{"compound": "intermetallic Rb4AgAu3", "space_group": "No. 229", "method": "r²SCAN", "net magnetization [μ_B/atom]": 0.00}
{"compound": "manganese chromium oxide MnCr2O6", "space_group": "No. 136", "method": "r2SCAN+U", "net magnetization [μ_B/atom]": 0.78}